Compound	Space group	System	Theory	Remark	Result
rhombohedral Zr4C3N	R-3m	-	LAK	-	volume 13 Å³/atom
hexagonal TaMoS4	P-6m2	(0001) biaxial strain, ε = +3%	PBE	-	density of states within about 0.2 eV of the Fermi level 0.411 states/eV per atom
rhombohedral InTaO2	R-3m	-	PBE	doubtful: it relaxed to a cell whose proportions differ from the given one's by over 8%	density of states within about 0.2 eV of the Fermi level 0.552 states/eV per atom; mean Fermi velocity 5.131 10⁵ m/s
monoclinic Sr2InNbN4	C2/m	-	PET-MAD-S 1.6+D3(BJ) (machine-learned potential)	without LO-TO splitting	top optical phonon 639 cm-1